Simulation summary

We ran LDA on the point defect Na_Ag in chalcopyrite silver gallium sulfide [I-42d, tetragonal] (sublattice concentration 1/8) and found that its substitution energy is -1.60 eV.

We ran PBE on the point defect Ga_Al (site 1 of 4) in Ti2NbAl9 [C2/m, monoclinic] (sublattice concentration 1/18) (remark: doubtful: it relaxed to a cell whose proportions differ from the given one's by over 8%) and found that its substitution energy is -0.01 eV.